a free-standing (110) film of 7 cation layers cut from monoclinic (P21/c) ZrO2, bare
functional: one-shot HSE06 on r²SCAN+rVV10 orbitals and geometries
remark: not checked against measurements
γ_surf (mean of both faces): 1.56 J/m2
total energy relative to the bulk m-phase (P21/c): 536.4 meV per cation

M-phase (P21/c) HfO2 (110) film with 8 layers of metal ions and vacuum on both sides, 38 Å² surface cell, 3 HCl added to each of the top and bottom faces
functional: LDA on r²SCAN+rVV10 geometries
remark: not checked against measurements
γ_surf (mean of both faces, relative to the crystal and free HCl at 0 K): -0.48 J/m2
excess energy over the bulk monoclinic (P21/c) polymorph and free HCl molecules at 0 K: -143.1 meV per cation
average adsorption energy E_ads per HCl molecule, referenced to the clean slab (negative if favourable): -1.736 eV

a free-standing (110) film of 8 cation layers cut from polar orthorhombic (Pca21) Hf0.5Zr0.5O2, polar axis c, Hf and Zr in alternate planes, with 1 × (3 O replaced by 2 N) on each face per 37 Å² cell
functional: HSE06 on r²SCAN+rVV10 geometries
remark: not checked against measurements
γ_surf (mean of both faces, relative to the crystal and free NH3 and H2O at 0 K): 3.36 J/m2
ΔE vs. bulk m-phase (P21/c) and free NH3 and H2O at 0 K: 1031.0 meV per cation
energy of the parent bulk crystal relative to the bulk monoclinic (P21/c) phase: 67.1 meV per cation
energy of the substituted film plus released H2O minus that of the bare film plus consumed NH3, per 3 O replaced by 2 N: 4.059 eV
absolute electrostatic potential energy difference between the vacuum regions on either side of the slab: 0.37 eV
shift in bulk-based ionization potential from the bare-slab value (averaged over both surfaces): -0.36 eV